Formula & Symmetry & System & Theory & Remark & Result & measured \\
\hline
cesium hexabromostannate(IV) & No. 225 & same cell size and shape as Cs$_{2}$SnI$_{6}$ & PET-MAD-S 1.6 (machine-learned potential) & - & Hill shear modulus 3.35 GPa; Hill Young's modulus E$_{H}$ 7.28 GPa; stiffness matrix element C11 7.78 GPa; stiffness matrix element C12 0.49 GPa; stiffness matrix element C44 3.18 GPa; Poisson's ratio (Hill) 0.085 & - \\
magnesium tin nitride & No. 156 & - & PET-OMat-S (machine-learned potential) & - & Hill shear modulus 59.54 GPa; Hill Young's modulus E$_{H}$ 151.6 GPa; stiffness matrix element C11 207.9 GPa; stiffness matrix element C12 81.25 GPa; stiffness matrix element C13 57.63 GPa; stiffness matrix element C33 194.0 GPa & - \\
Sn7Se6Te & C2/m & - & DFT (LDA) & - & Hill shear modulus 32.68 GPa; Hill Young's modulus E$_{H}$ 82.36 GPa; Poisson's ratio (Hill) 0.260; longitudinal wave velocity of the polycrystalline aggregate 3.953 km s⁻¹; speed of sound (shear waves, polycrystal) 2.250 km s⁻¹; Debye temperature derived from elastic moduli 250.3 K & - \\
ordered GaSb$_{0.8}$As$_{0.2}$ & No. 119 & - & PET-MAD-S 1.6 (machine-learned potential) & - & Hill shear modulus 31.92 GPa; Hill Young's modulus E$_{H}$ 79.38 GPa; stiffness matrix element C11 99.17 GPa; stiffness matrix element C12 18.16 GPa; stiffness matrix element C13 37.01 GPa; stiffness matrix element C33 81.72 GPa & - \\
Hf$_{4}$N$_{5}$Ta & No. 139 & - & PET-MAD-S 1.6 (machine-learned potential) & - & Hill shear modulus 109.8 GPa; Hill Young's modulus E$_{H}$ 285.6 GPa; stiffness matrix element C11 397.1 GPa; stiffness matrix element C12 231.8 GPa; stiffness matrix element C13 101.4 GPa; stiffness matrix element C33 485.9 GPa & - \\
Sc3GaC & Pm-3m & on the lattice of Sc3SnC & RPBE & - & Hill shear modulus 75.79 GPa; Hill Young's modulus E$_{H}$ 173.4 GPa; stiffness matrix element C11 186.9 GPa; stiffness matrix element C12 28.31 GPa; stiffness matrix element C44 73.53 GPa; Poisson's ratio (Hill) 0.144 & - \\
Nb2Ge3C5 & R3m & - & PET-OMAD-S (machine-learned potential) & - & Hill shear modulus 78.87 GPa; Hill Young's modulus E$_{H}$ 206.0 GPa; stiffness matrix element C11 309.4 GPa; stiffness matrix element C12 101.3 GPa; stiffness matrix element C13 111.0 GPa; stiffness matrix element C33 327.3 GPa & - \\
ordered ZnS$_{0.25}$Se$_{0.5}$Te$_{0.25}$ & No. 12 & - & PET-OMAD-S (machine-learned potential) & - & Hill shear modulus 33.95 GPa; Hill Young's modulus E$_{H}$ 87.31 GPa; Poisson's ratio (Hill) 0.286; longitudinal wave velocity of the polycrystalline aggregate 4.226 km s⁻¹; speed of sound (shear waves, polycrystal) 2.314 km s⁻¹; Debye temperature derived from elastic moduli 288.1 K & - \\
As$_{2}$In$_{3}$N & No. 119 & - & PET-OMat-S (machine-learned potential) & - & Hill shear modulus 28.45 GPa; Hill Young's modulus E$_{H}$ 74.05 GPa; stiffness matrix element C11 112.7 GPa; stiffness matrix element C12 29.02 GPa; stiffness matrix element C13 49.03 GPa; stiffness matrix element C33 81.19 GPa & - \\
GaAlB2N4 & R3m & - & PET-OMAD-S (machine-learned potential) & - & Hill shear modulus 134.6 GPa; Hill Young's modulus E$_{H}$ 342.1 GPa; stiffness matrix element C11 417.0 GPa; stiffness matrix element C12 185.7 GPa; stiffness matrix element C13 98.32 GPa; stiffness matrix element C33 657.3 GPa & - \\
GeNi$_{3}$Si$_{2}$Ti$_{3}$ & No. 189 & - & MACE-MPA-0 (machine-learned potential) & - & Hill shear modulus 71.49 GPa; Hill Young's modulus E$_{H}$ 185.0 GPa; stiffness matrix element C11 216.8 GPa; stiffness matrix element C12 87.64 GPa; stiffness matrix element C13 131.8 GPa; stiffness matrix element C33 218.7 GPa & - \\
CNbSiTa & No. 25 & - & MACE-MPA-0 (machine-learned potential) & - & Hill shear modulus 47.64 GPa; Hill Young's modulus E$_{H}$ 129.6 GPa; Poisson's ratio (Hill) 0.360; longitudinal wave velocity of the polycrystalline aggregate 4.934 km s⁻¹; speed of sound (shear waves, polycrystal) 2.305 km s⁻¹; Debye temperature derived from elastic moduli 316.6 K & - \\
BiGaTe$_{2}$Zr$_{2}$ & No. 115 & - & MACE-MPA-0 (machine-learned potential) & - & Hill shear modulus 47.69 GPa; Hill Young's modulus E$_{H}$ 119.4 GPa; stiffness matrix element C11 119.4 GPa; stiffness matrix element C12 69.03 GPa; stiffness matrix element C13 50.20 GPa; stiffness matrix element C33 144.6 GPa & - \\
LiRu$_{2}$Ta & No. 225 & same cell size and shape as LiWRu$_{2}$ & MACE-MPA-0 (machine-learned potential) & - & Hill shear modulus 88.06 GPa; Hill Young's modulus E$_{H}$ 232.9 GPa; stiffness matrix element C11 350.3 GPa; stiffness matrix element C12 152.1 GPa; stiffness matrix element C44 81.38 GPa; Poisson's ratio (Hill) 0.322 & - \\
AlAs$_{3}$GaIn & No. 156 & - & PET-OMat-S (machine-learned potential) & - & Hill shear modulus 31.83 GPa; Hill Young's modulus E$_{H}$ 80.54 GPa; stiffness matrix element C11 101.0 GPa; stiffness matrix element C12 38.15 GPa; stiffness matrix element C13 29.26 GPa; stiffness matrix element C33 119.6 GPa & - \\
C$_{4}$HfSi$_{3}$ & No. 156 & - & GFN1-xTB (tight binding) & - & Hill shear modulus 38.48 GPa; Hill Young's modulus E$_{H}$ 107.0 GPa; stiffness matrix element C11 314.1 GPa; stiffness matrix element C12 102.1 GPa; stiffness matrix element C13 76.31 GPa & - \\
S$_{3}$Se$_{3}$Sn$_{2}$Ti & No. 156 & - & MACE-MPA-0+D3(BJ) (machine-learned potential) & - & Hill shear modulus 21.10 GPa; Hill Young's modulus E$_{H}$ 52.18 GPa; stiffness matrix element C11 121.2 GPa; stiffness matrix element C12 39.83 GPa; stiffness matrix element C13 7.30 GPa; stiffness matrix element C33 28.73 GPa & - \\
half-Heusler BiNiY & No. 216 & - & DFT-r2SCAN & - & Hill shear modulus 54.14 GPa; Hill Young's modulus E$_{H}$ 134.5 GPa; stiffness matrix element C11 179.6 GPa; stiffness matrix element C12 40.86 GPa; stiffness matrix element C44 45.84 GPa & - \\
ordered ZnS$_{0.5}$Te$_{0.5}$ & No. 115 & - & Stillinger-Weber (force field) & - & Hill shear modulus 33.87 GPa; Hill Young's modulus E$_{H}$ 90.18 GPa; stiffness matrix element C11 159.1 GPa; stiffness matrix element C12 59.64 GPa; stiffness matrix element C13 68.14 GPa; stiffness matrix element C33 105.0 GPa & - \\
ordered AlP$_{0.4}$As$_{0.6}$ & No. 160 & - & SevenNet-0 (machine-learned potential) & - & Hill shear modulus 35.91 GPa; Hill Young's modulus E$_{H}$ 93.56 GPa & - \\
CO$_{2}$Si$_{2}$ & No. 119 & - & MACE-MPA-0+D3(BJ) (machine-learned potential) & doubtful: it relaxed to a cell whose proportions differ from the given one's by over 8% & Hill shear modulus 35.93 GPa; Hill Young's modulus E$_{H}$ 93.37 GPa; stiffness matrix element C11 306.0 GPa; stiffness matrix element C12 -9.12 GPa; stiffness matrix element C13 22.36 GPa; stiffness matrix element C33 95.45 GPa & - \\
strontium boride & No. 221 & same cell size and shape as LaB$_{6}$ & DFT-PBE & - & Hill shear modulus 117.7 GPa; Hill Young's modulus E$_{H}$ 285.5 GPa; stiffness matrix element C11 450.6 GPa; stiffness matrix element C12 23.24 GPa; stiffness matrix element C44 77.17 GPa; Poisson's ratio (Hill) 0.213 & - \\
ordered Mg$_{0.2}$Zn$_{0.8}$S & No. 160 & - & PET-OMat-S (machine-learned potential) & - & Hill shear modulus 30.30 GPa; Hill Young's modulus E$_{H}$ 78.88 GPa; stiffness matrix element C11 110.5 GPa; stiffness matrix element C12 49.01 GPa; stiffness matrix element C13 38.19 GPa; stiffness matrix element C33 124.8 GPa & - \\
HO$_{2}$Tl & No. 205 & - & PET-OMat-S+D3(BJ) (machine-learned potential) & - & Hill shear modulus 34.52 GPa; Hill Young's modulus E$_{H}$ 94.58 GPa; stiffness matrix element C11 162.1 GPa; stiffness matrix element C12 100.7 GPa; stiffness matrix element C44 37.34 GPa; Poisson's ratio (Hill) 0.370 & - \\
diamond-cubic germanium & No. 227 & - & SevenNet-0 (machine-learned potential) & - & Hill shear modulus 11.49 GPa; Hill Young's modulus E$_{H}$ 31.67 GPa; stiffness matrix element C11 60.98 GPa; stiffness matrix element C12 34.28 GPa; stiffness matrix element C44 10.40 GPa; Poisson's ratio (Hill) 0.378 & shear modulus 53 GPa, Young's modulus 131.7 GPa (298 K), C11 128.5 GPa (cubic, 298 K), C12 48.26 GPa (diamond, single crystal, 298 K, adiabatic), C44 67.1 GPa (single crystal, 298 K), Poisson's ratio 0.27 (diamond, 300 K) \\
ordered GaP$_{0.75}$Sb$_{0.25}$ & No. 38 & - & DFT (LDA) & - & Hill shear modulus 46.29 GPa; Hill Young's modulus E$_{H}$ 115.4 GPa; Poisson's ratio (Hill) 0.247; Vickers hardness H$_{V}$ from an empirical formula 6.990 GPa; longitudinal wave velocity of the polycrystalline aggregate 5.412 km s⁻¹ & - \\
Al$_{2}$CoCu & No. 123 & - & PET-OMat-S (machine-learned potential) & - & Hill shear modulus 66.73 GPa; Hill Young's modulus E$_{H}$ 172.8 GPa; stiffness matrix element C11 194.2 GPa; stiffness matrix element C12 115.6 GPa; stiffness matrix element C13 120.8 GPa; stiffness matrix element C33 164.2 GPa & - \\
AlBa$_{2}$NbO$_{6}$ & No. 123 & - & DFT-r2SCAN & - & Hill shear modulus 112.7 GPa; Hill Young's modulus E$_{H}$ 277.0 GPa; stiffness matrix element C11 321.1 GPa; stiffness matrix element C12 110.0 GPa; stiffness matrix element C13 110.0 GPa & - \\
TiTaC2 & P4/mmm & - & PET-OMat-S (machine-learned potential) & - & Hill shear modulus 187.1 GPa; Hill Young's modulus E$_{H}$ 459.3 GPa; stiffness matrix element C11 524.1 GPa; stiffness matrix element C12 192.9 GPa; stiffness matrix element C13 123.5 GPa; stiffness matrix element C33 601.2 GPa & - \\
O$_{8}$Ru$_{3}$Ti & No. 12 & - & GFN1-xTB (tight binding) & - & Hill shear modulus 59.51 GPa; Hill Young's modulus E$_{H}$ 158.5 GPa; Poisson's ratio (Hill) 0.332; longitudinal wave velocity of the polycrystalline aggregate 6.027 km s⁻¹; speed of sound (shear waves, polycrystal) 3.023 km s⁻¹; Debye temperature derived from elastic moduli 465.8 K & - \\
potassium iodide & No. 221 & - & MS2 & doubtful: the smearing may have much effect on the result & Hill shear modulus 6.47 GPa; Hill Young's modulus E$_{H}$ 16.89 GPa; stiffness matrix element C11 31.50 GPa; stiffness matrix element C12 5.88 GPa; Poisson's ratio (Hill) 0.305 & KI (NaCl structure, Fm-3m): Young's modulus 15.34 GPa (polycrystal, 298 K, Voigt-Reuss-Hill average of single-crystal constants, from single-crystal elastic constants); KI (rock salt, Fm-3m): shear modulus 5.97 GPa (single crystal, 295 K, Hill average of single-crystal constants, ultrasonic pulse), Poisson's ratio 0.288 (single crystal, 298 K, Hill average of single-crystal constants, ultrasonic pulse) \\
Ge$_{3}$SSe$_{2}$ & No. 164 & - & DFT-PBE & - & Hill shear modulus 46.22 GPa; Hill Young's modulus E$_{H}$ 110.3 GPa; stiffness matrix element C11 117.5 GPa; stiffness matrix element C12 24.57 GPa; stiffness matrix element C13 37.99 GPa; stiffness matrix element C33 103.8 GPa & - \\